We ran rev-vdW-DF2 on Bi3SbS2Se2Te2 (Pm) and found that its energy relative to the composition-weighted average of Sb2SSeTe and Bi2SSeTe in their P21/m forms is 6.772 meV atom⁻¹.

We ran rev-vdW-DF2 on BiSbSSeTe (Pm) and found that its energy relative to the composition-weighted average of Sb2SSeTe and Bi2SSeTe in their P21/m forms is 1.405 meV atom⁻¹.